Computed values

| Formula | Symmetry | Case | Theory | Remark | Result |
|---|---|---|---|---|---|
| titanium diboride | P6/mmm | interstitial Ag (Ag(i)) diffusion | HSE06 on r2SCAN geometries | not checked against measurements; a hybrid on so coarse a k-mesh is unreliable in a metal | E_m in the (001) plane 2.11 eV |
| TaTiN2 | I41/amd | interstitial Li (Li(i)) diffusion, ordered phase of the alloy | optB86b-vdW on r2SCAN geometries | not checked against measurements | migration energy for three-dimensional diffusion 1.26 eV; solution energy at the highest saddle point, relative to bulk Li 5.12 eV |
| Ta5N6 | P63/mcm | interstitial Cu (Cu(i)) diffusion | optB86b-vdW on r2SCAN geometries | not checked against measurements | E_m in the (001) plane 3.43 eV; upper bound on the migration barrier for three-dimensional diffusion 8.85 eV; solution energy at the highest saddle point, relative to bulk Cu 6.03 eV |
| nickel monoaluminide | Pm-3m | vacancy-assisted Na migration, replacing nickel, with a nickel-site vacancy as its partner | PBEsol on r2SCAN geometries | not checked against measurements; an upper bound; activation energies built on it missed their lab check | migration energy for three-dimensional diffusion 2.73 eV; E_saddle,max (solute hops) − E_min (solute–vacancy pair) 1.17 eV |
| nickel monosilicide | Pnma | Si_Ni-V_Ni pair | PBEsol | the same calculation in r2SCAN missed its lab check on diffusion in compounds; a lower path may exist | a-axis diffusion barrier 2.27 eV; activation energy for diffusion along a (formation + migration), stoichiometric crystal at 300 °C 5.72 eV; a-direction migration barrier E_m (reference: lowest metastable intermediate on the path) 2.16 eV; E_m along b 2.04 eV; b-axis diffusion activation energy, E_f + E_m, stoichiometric crystal at 300 °C 5.49 eV; migration energy along b, referenced to the lowest-energy metastable state on the migration path 1.91 eV |
| HfSi2 | Cmcm | Hf vacancy | RPBE | the same calculation in r2SCAN missed its lab check on diffusion in compounds; a lower path may exist | a-axis diffusion barrier 5.33 eV; activation energy for diffusion along a (formation + migration), stoichiometric crystal at 300 °C 5.89 eV; E_m along b 5.88 eV; b-axis diffusion activation energy, E_f + E_m, stoichiometric crystal at 300 °C 6.45 eV; activation energy for migration along [001] 5.12 eV; Q∥c (formation plus migration), stoichiometric crystal at 300 °C 5.69 eV |
| cobalt disilicide | Fm-3m | interstitial Au (Au(i)) diffusion | r2SCAN | not checked against measurements; a lower, disordered structure isn't counted | migration energy for three-dimensional diffusion 3.16 eV; solution energy at the highest saddle point, relative to bulk Au 4.64 eV |
| molybdenum disilicide | I4/mmm | vacancy-assisted Au migration, replacing molybdenum, with a molybdenum-site vacancy as its partner | optB86b-vdW on r2SCAN geometries | not checked against measurements; an upper bound; activation energies built on it missed their lab check | E_m in the (001) plane 5.84 eV; upper bound on the migration barrier for three-dimensional diffusion 6.89 eV; E_saddle,max (solute hops) − E_min (solute–vacancy pair) 2.22 eV |
| bixbyite In2O3 | Ia-3 | Co migration by the interstitial mechanism, path: the lowest for long-range travel, charge +2 | PBEsol | not checked against measurements | E_mig 0.54 eV |
| α-quartz silica | - | interstitial Na (Na(i)) diffusion, path: the lowest for long-range travel along one line, charge +1 | HSE06 | not checked against measurements | E_mig 0.05 eV; activation volume for migration (positive when the barrier increases with pressure) 1.0 Å3; biaxial strain sensitivity of the activation energy for migration, (001) plane, tension positive -3 meV/%; lowest (signed) strain coefficient of the migration energy among orientations, under uniaxial tension along [100] -25 meV/%; highest change in migration barrier per unit tensile strain over all orientations, uniaxial stress along [100] 11 meV/% |
| alpha-beryllium oxide | - | interstitial Cl (Cl(i)) diffusion, path: the lowest for long-range travel, charge -1 | HSE06 | not checked against measurements | E_mig 2.03 eV |
| niobium diboride | P6/mmm | interstitial Ru (Ru(i)) diffusion | RPBE on r2SCAN geometries | not checked against measurements | E_m in the (001) plane 3.14 eV; upper bound on the migration barrier for three-dimensional diffusion 3.41 eV; solution energy at the highest saddle point, relative to bulk Ru 9.56 eV; relative energy of the true interstitial configuration, referenced to the most stable configuration with the atom on a host site 3.04 eV; interstitial migration energy E_m along a path that never takes a substitutional site 0.10 eV |
| Rh | Fm-3m | Ag migration by the vacancy mechanism, path: the lowest for long-range travel, on Rh's site, paired with a vacancy of Rh | PBEsol | - | E_mig 2.03 eV |
| tungsten | Pm-3n | W vacancy diffusion, self-diffusion | optB86b-vdW on r2SCAN geometries | not checked against measurements | migration energy for three-dimensional diffusion 2.73 eV |
| dizirconium silicide | I4/mcm | missing Si atom | RPBE | the same calculation in r2SCAN missed its lab check on diffusion in compounds | activation energy for migration along [001] 1.52 eV; Q∥c (formation plus migration), stoichiometric crystal at 300 °C 3.82 eV |
| diffusion of the pair of substitutional Si and a vacancy on Ti sites along the Σ5 (210)[001] symmetric tilt grain boundary in rock-salt TiN | - | - | PBEsol | not checked against measurements; not relaxed in its magnetic state | migration barrier along [001] 3.42 eV; lowest activation energy for migration along the boundary minus that in the bulk -0.55 eV; migration barrier in the easiest direction minus the bulk's, plus the segregation energy -1.64 eV |